Compound, Symmetry, System, Functional, Substitution energy [eV]
triclinic Pd3As, No. 1, "silicon replacing arsenic, 1 of 8 replaced", MACE-MPA-0 (machine-learned potential), -1.03